Simulation summary

Formula & Case & Theory & Remark & C 1s core-level binding energy (CLBE, from the surface's pre-adsorption vacuum level, aligned to one measured peak) [eV] \\
\hline
amorphous SiO2 surface with OH at an areal density of 4.1 nm⁻² & C atom (in C3H8ClOSi; bonded to 2 H, C and Si) of the adsorbed product of the step O-Si(nPr)Cl2* + H2O → O-Si(nPr)Cl(OH)* + HCl (earlier: Si(nPr)Cl3 binds at O-H and loses Cl as HCl), adsorbate coverage of 0.69 per nm² & HSE06 ΔSCF on r²SCAN+rVV10 geometries & its lab check passed, but had no case like this; one small patch, and a learned potential made the glass; the surface is metastable, as it has a lower form; the product may have lower forms & 290.05 \\